First-principles data

Task: estimate the transition-state theory on rev-vdW-DF2//r²SCAN+rVV10 result for the reaction O-H* + Mo(cht)(CO)3 → O-Mo(CO)3(cht·H)* (Mo(cht)(CO)3 = tricarbonyl(cycloheptatriene)molybdenum) at a full inhibitor layer of (dimethylamino)trimethylsilane (bound by SiMe3(NMe2) + H* → SiC3H9* + C2H7N; 2.8 per nm²) on a-SiO₂ slab with 4.1 surface OH per nm² (lateral cell area 1.45 nm², under 10 Pa of gas) (remark: not checked against measurements; an upper limit; from a constrained structure, not a true saddle; one patch of a glass that a learned potential made; the final products' energy is unknown; the slab has a lower form; the true top may be higher; with estimated vibrations).
Answer: log10 of net reaction events per site per second at 150 °C, disregarding competing reactions -22.6, log10 of net reaction events per site per second at 250 °C, disregarding competing reactions -18.6 and log10 of net reaction events per site per second at 350 °C, disregarding competing reactions -15.8

Task: estimate the transition-state theory on rev-vdW-DF2//r²SCAN+rVV10 result for the reaction [C2H3O2]* + Hf(NEtMe)4 → NEtMe* + [C2H3O2]Hf(NEtMe)3* (Hf(NEtMe)4 = tetrakis(ethylmethylamido)hafnium) at a full inhibitor layer of acetic acid (bound by AcOH → C2H3O2* + ½ H2; 6.7 per nm²), less one molecule per cell, on bare Cu(111) (1.48 nm² cell, gas at 10 Pa) (remark: not checked against measurements; a product has no bond to the surface, and might desorb; an unconfirmed saddle; with estimated vibrations).
Answer: log10 of net reaction events per site per second at 150 °C, disregarding competing reactions -18.6, log10 of net reaction events per site per second at 250 °C, disregarding competing reactions -15.9 and log10 of net reaction events per site per second at 350 °C, disregarding competing reactions -14.0

Task: estimate the transition-state theory on rev-vdW-DF2//r²SCAN+rVV10 result for the reaction FC6H4NH2 → C6H5FN* + H* (by N-H scission, opening one of the surface's Si-N bonds) on amorphous Si₃N₄ film surface with NH₂ and NH site densities of 4.3 and 4.3 nm⁻², respectively (lateral cell area 1.16 nm², under 10 Pa of gas) (remark: this method missed its lab check on sticking probabilities; a lower path may exist; its edge-sharing tetrahedra may be unusually reactive; one patch of a glass that a learned potential made; the adsorbed and transition states count from slightly different forms of the surface; the product can fall back, so it assumes a further step that takes 1 s; the slab has a lower form).
Answer: log10 of net reaction events per site per second at 150 °C, disregarding competing reactions -9.3, log10 of net reaction events per site per second at 250 °C, disregarding competing reactions -8.7, log10 of net reaction events per site per second at 350 °C, disregarding competing reactions -9.5 and log10 of net reaction events per site per second at 450 °C, disregarding competing reactions -10.1

Q: What does transition-state theory on r²SCAN+rVV10 give for the reaction [S]* + SiH(NMe2)3 → NMe2* + [S]SiH(NMe2)2* (SiH(NMe2)3 = tris(dimethylamino)silane) at a full inhibitor layer of butanethiol (bound by BuSH → C4H9* + S* + ½ H2; 2.7 per nm²) on W(110) (clean surface) (lateral cell area 1.48 nm², under 10 Pa of gas) (remark: not checked against measurements; an unconfirmed saddle; the product can fall back, so it assumes a further step that takes 1 s; the separated products may be too high; with estimated vibrations)?
A: The log10 of net reaction events per site per second at 150 °C, disregarding competing reactions is -32.3, the log10 of net reaction events per site per second at 250 °C, disregarding competing reactions is -27.6 and the log10 of net reaction events per site per second at 350 °C, disregarding competing reactions is -25.8.

Task: estimate the transition-state theory on ωB97M-V//r²SCAN+rVV10 result for the reaction O-H* + Ru(EtCp)2 → O-Ru(EtCp)* + EtCpH (Ru(EtCp)2 = bis(ethylcyclopentadienyl)ruthenium) at a full inhibitor layer of ethanol (bound by EtOH + OH* → C2H5O* + H2O; 5.4 per nm²) on a-Al₂O₃ slab with 7.2 surface OH per nm² (lateral cell area 1.11 nm², under 10 Pa of gas) (remark: not checked against measurements; a higher saddle may lie on the way; from a constrained structure, not a true saddle; one patch of a glass that a learned potential made; the slab has a lower form; with estimated vibrations).
Answer: log10 of net reaction events per site per second at 150 °C, disregarding competing reactions -47.1, log10 of net reaction events per site per second at 250 °C, disregarding competing reactions -38.5 and log10 of net reaction events per site per second at 350 °C, disregarding competing reactions -32.7

Q: What does transition-state theory on r²SCAN+rVV10 give for the reaction [C6H13S]* + HfCl4 → Cl* + [C6H13S]HfCl3* at a full inhibitor layer of hexanethiol (bound by HexSH → C6H13S* + ½ H2; 5.7 per nm²), less one molecule per cell, on Ru(0001) (clean surface) (lateral cell area 1.57 nm², under 10 Pa of gas) (remark: not checked against measurements; from a constrained structure, not a true saddle; the product can fall back, so it assumes a further step that takes 1 s; the top may be a constrained point on the way into the layer; with estimated vibrations)?
A: The log10 of net reaction events per site per second at 150 °C, disregarding competing reactions is -6.0, the log10 of net reaction events per site per second at 250 °C, disregarding competing reactions is -5.0 and the log10 of net reaction events per site per second at 350 °C, disregarding competing reactions is -5.3.

Task: estimate the transition-state theory on ωB97M-V//r²SCAN+rVV10 result for the reaction BuNH2 → C4H10N* + H* (by N-H scission; BuNH2 = butylamine) on a-HfO₂ slab with 6.7 surface OH per nm² (lateral cell area 1.19 nm², under 10 Pa of gas) (remark: r2SCAN+rVV10 missed its lab check on sticking probabilities; a lower path may exist; one patch of a glass that a learned potential made; the product can fall back, so it assumes a further step that takes 1 s; with estimated vibrations).
Answer: log10 of net reaction events per site per second at 150 °C, disregarding competing reactions -12.4, log10 of net reaction events per site per second at 250 °C, disregarding competing reactions -10.3, log10 of net reaction events per site per second at 350 °C, disregarding competing reactions -10.7 and log10 of net reaction events per site per second at 450 °C, disregarding competing reactions -11.2

Task: estimate the transition-state theory on optB88-vdW//r²SCAN+rVV10 result for the reaction RuCp2 → C10H9Ru* + H* (by C-H scission, on the surface's metal atoms; RuCp2 = bis(cyclopentadienyl)ruthenium) at a full inhibitor layer of acetic acid (bound by AcOH → C2H3O2* + ½ H2; 5.6 per nm²), less one molecule per cell, on clean TiN (100) facet (lateral cell area 1.78 nm², under 10 Pa of gas) (remark: not checked against measurements; assumes that the H is carried off; from a constrained structure, not a true saddle; other bonds change too; with estimated vibrations).
Answer: log10 of net reaction events per site per second at 150 °C, disregarding competing reactions -5.0, log10 of net reaction events per site per second at 250 °C, disregarding competing reactions -2.8 and log10 of net reaction events per site per second at 350 °C, disregarding competing reactions -2.1

Task: estimate the transition-state theory on r²SCAN+rVV10 result for the reaction MoO2Cl2 → MoO2Cl2* (between the inhibitors) at a full inhibitor layer of butylamine (bound by BuNH2 → C4H10N* + ½ H2; 5.9 per nm²), less one molecule per cell, on bare Mo(110) (1.54 nm² cell, gas at 10 Pa) (remark: not checked against measurements; from a constrained structure, not a true saddle; the adsorbed precursor is ionized, so this holds only at about one per cell; the inhibitors move aside, over an unknown barrier; the top may be a constrained point on the way into the layer; with estimated vibrations).
Answer: log10 of net reaction events per site per second at 250 °C, disregarding competing reactions -3.3, log10 of net reaction events per site per second at 400 °C, disregarding competing reactions -2.6 and log10 of net reaction events per site per second at 550 °C, disregarding competing reactions -2.2